First-principles data

1. CaNdAlO4 in I4mm, (110) surface: r2SCAN+rVV10 (remark: 4f levels left out) E_vac − E_VBM 6.12 eV
2. TiGeO4 in Cmmm, #65: r2SCANh ΔE_f -2.58 eV per atom
3. Dy2Sn2O7 in Fd-3m, temperature: 300: r2SCAN meta-GGA phonon thermal conductivity along the c axis at 300 K from r2SCAN Boltzmann transport calculations 3.41 W/(m K)
4. InGaAlSb3 in Imm2: HSE06 hybrid DFT computed electronic band gap 0.95 eV
5. ScNiGa3 in Pnma: r2SCAN meta-GGA density 6.55 g/cc, formation energy with respect to competing phases 33 meV/atom, cohesive energy 3.99 eV per atom, density of states at the Fermi energy 0.39 per eV per atom
6. Ti4Co3 in R-3, #148, (14-50) slab: r2SCAN meta-GGA electron work function 4.16 eV
7. CsHg2Cl5 in P2_1/m, #11: r2SCAN+rVV10 volume 29.0 Å^3/atom
8. CuCdAlS3 in C222_1, #20: r2SCAN meta-GGA magnetic moment per atom 0.00 μB per atom
9. Ti2Zn3Al3 in Pmmm, #47: r2SCAN+rVV10 energy width of the hyperbolic regime 0.00 eV, C* value in CIELAB colour space 4, L* value 77, a* (redness/greenness) -2, CIELAB yellow-blue coordinate b* 4, lowest plasma energy ħω_p over all polarisations 4.70 eV
10. Ba4LaO(BO3)3 in Cm, #8: r2SCAN meta-GGA G 17 GPa, modulus of elasticity in tension 47 GPa
11. Al2SiTe in I-42d, #122: Boltzmann equation in r2SCAN+rVV10 relative coherence contribution to the lattice thermal conductivity at 300 K (BTE, r2SCAN) 0.68 %, κ_ph anisotropy ratio (max/min, 300 K, r2SCAN-BTE) 1.11, lowest directional κ_L at 300 K (r2SCAN, phonon BTE) 14.95 W/(m K), mean relative phonon linewidth at 300 K (BTE, r2SCAN) 0.68 %, average lattice thermal conductivity at 300 K from the Boltzmann transport equation with r2SCAN 16.06 W/(m K)
12. chalcopyrite-type ZnGeP2: r2SCAN meta-GGA max. principal κ_L (300 K, BTE, r2SCAN) 41.69 W/(m K)
13. CsNbOBr4 in C2, #5: HSE06 hybrid DFT magnetic moment per atom 0.00 μB per atom
14. Cu2MgO4 in I4_1/amd, #141: r2SCAN+U density 4.57 g/cc, formation energy with respect to competing phases 102 meV/atom
15. Bi3ScO6 in R-3, #148: r2SCAN+rVV10 density 8.08 g/cc, formation energy with respect to competing phases 63 meV/atom, cohesive energy 4.79 eV per atom
16. Ta2Mo in I4/mmm, #139: r2SCAN+rVV10 ΔE_f -0.16 eV per atom